First-principles data

Within HSE06, orthorhombic Cu2SiS2Te in Imm2 (at 12 GPa) is found to have a calculated E_gap of 1.56 eV.